| Crystal | Space group | System | Functional | Density of states within about 0.2 eV of the Fermi level [states/eV per atom] |
|---|---|---|---|---|
| (010) In₂Mg surface | No. 12 | t_film = 4.3 Å | r2SCAN+D3(BJ) | 0.676 |